{"compound": "Ca3Sc2Si3O12", "space_group": "Ia-3d", "method": "r2SCAN+rVV10", "density [g/cm³]": 3.55, "energy above competing phases [meV/atom]": -55, "cohesive energy [eV/atom]": 6.71}
{"compound": "Zr3Cu4Si4(121) surface", "space_group": "#71", "method": "PBE", "adsorption energy of H by PBE [eV]": -0.47}
{"compound": "HfO2: polar orthorhombic HfO2 with 1 N, 1 Ti and 1 H added, and 1 Hf and 2 O removed, in charge state +2, structure 31963b", "method": "PBEsol", "energy from the start [eV]": -0.54}
{"compound": "CoNi2Ga3", "space_group": "#164", "method": "r2SCAN", "net magnetic moment [μB per atom]": 0.00}
{"compound": "MoS2, doped with 10^19.42 cm⁻³ Ta, grown at 1100 °C with anion share 1", "method": "HSE06 with charged-cell correction", "acceptor level [eV]": 0.175}
{"compound": "LiPaN2(311) surface", "space_group": "#225", "system": "another cut", "method": "r2SCAN+rVV10", "remark": "may be polar", "surface energy [J/m²]": 0.99}
{"compound": "SrRu3C(110) surface", "space_group": "#221", "method": "r2SCAN", "surface energy [J/m²]": 1.09}
{"compound": "Na3YH2O2", "space_group": "R-3m", "method": "r2SCAN", "density [g/cm³]": 2.83, "energy above competing phases [meV/atom]": 29, "cohesive energy [eV/atom]": 3.85}